First-principles data

Compound & Symmetry & System & Theory & ΔE_O* (HSE06+D4) [eV] \\
\hline
rock-salt thorium mononitride & Fm-3m, no. 225 & (1 0 0) surface, slab: large & the study of adsorption in HSE06+D4 (starting from r2SCAN's structures) & -2.052 \\